Calculated properties

[hybrid DFT (HSE06)] BaH4O2Br2 (space group C2/c, monoclinic), (001)-oriented surface, 7.6 Å film: conduction band minimum below the vacuum level = 1.63 eV
[HSE12s] Fe2GeO5 (space group Cmcm, orthorhombic): total magnetic moment per atom = 1.25 μB per atom
[DFT (r2SCAN)] In2Ga4AlSb7 (space group Imm2), neutral Sb vacancy (next to 1 Al and 3 Ga), 28-atom cell, from the pure elements: ΔEf = 3.17 eV
[HISS] SrMg4 (space group I4/m, tetragonal): DOS near EF (about ±0.2 eV) = 0.391 states/eV per atom
[r2SCAN-L] WAl5 (space group P6322), Y substituting for W, 1 in 8 (remark: doubtful: it includes the strain energy of another functional's geometry): ΔE_sub = 1.48 eV
[r2SCAN+rVV10] BaPdO3 (space group C2/m, monoclinic), (100)-oriented surface, 4.9 Å film: E_surf = 0.74 J m⁻²
[hybrid DFT (HSE06)] RuGa2 (space group Fddd, orthorhombic): calculated band-gap energy = 0.62 eV [experimental value: optical gap 0.85 eV (300 K, direct)]
[hybrid DFT (HSE06)] WCuAl (space group P3_112, trigonal), (11-20)-oriented surface, 8.8 Å film: DOS near EF (about ±0.2 eV) = 0.484 states/eV per atom
[DFT (r2SCAN)] Zr5Cu2Al (space group I4/mmm, tetragonal), (100)-oriented surface, 10.7 Å film: electron work function = 3.69 eV
[DFT (r2SCAN)] NiTaO4 (space group I41md): total magnetic moment per atom = 0.17 μB per atom
[BEEF-vdW] La2Rh4CuSn3 (space group P-4m2, tetragonal): DOS near EF (about ±0.4 eV) = 0.624 states/eV per atom
[MACE-MPA-0 (machine-learned potential)] Ca2ZnNSb (space group P2_1/m, monoclinic): volume = 21.9 A^3/atom
[rVV10] ordered Al0.25Ga0.75GeSe (space group Pm, monoclinic): Voigt–Reuss–Hill shear modulus = 20.72 GPa, E_VRH = 52.35 GPa, Γ-point frequency of the computational cell's topmost phonon branch = 358.2 1/cm, ΔH_mix relative to GaGeSe (R-3m) and AlGeSe (R-3m) = -1.758 meV per atom, Poisson's ratio νH in the Hill approximation = 0.263
[DFT (r2SCAN)] Ir2SnPb7 (space group Cm): calculated band-gap energy = 0.00 eV
[DFT (PBEsol)] Au10Zn2Bi (space group P-1, triclinic), neutral Vac_Zn, 26-atom cell, from the pure elements: ΔEf = 1.00 eV
[DFT (r2SCAN)] HfZr2N (space group Cmc21), (100) surface, 8.0 Å film: mean NN distance = 2.172 Å, film thickness (nucleus to nucleus) = 6.363 Å, separation of the closest pair of atoms = 2.100 Å
[optB88-vdW] CrRu3 (space group Pmmn, orthorhombic), (001)-oriented surface, 4.6 Å film: electron work function = 4.74 eV
[DFT (r2SCAN)] kesterite Cu2ZnGeTe4: calculated maximum bandgap in the neighbourhood of the Fermi energy = 0.326 eV, calculated energy gap between occupied and unoccupied states = 0.042 eV
[DFT (r2SCAN)] La2Pd6B (space group R-3m): formation energy from the elements = -0.77 eV/atom
[DFT (PBEsol)] MgSnCoF6 (space group P312): C33 = 82.77 GPa, C44 = 33.76 GPa, largest atomic spin magnetic moment = 2.610 μB, Poisson's ratio νH in the Hill approximation = 0.351, aggregate compressional wave velocity VP = 5.065 km/s, shear sound speed (polycrystalline) = 2.429 km/s
[DFT (LDA)] CsGaP (space group Immm), (100) surface, 3.8 Å film: ionization energy = 3.68 eV
[HSEsol] Ba2SrMg3O6 (space group C2, monoclinic): bulk modulus B0 = 93 GPa
[MACE-MPA-0 (machine-learned potential)] PdNi6 (space group R-3m, rhombohedral): volume = 11.7 A^3/atom
[DFT (PBEsol)] HfZr5Ru4 (space group P4/mmm), (110) surface, 6.9 Å film: DOS near EF (about ±0.2 eV) = 0.888 states/eV per atom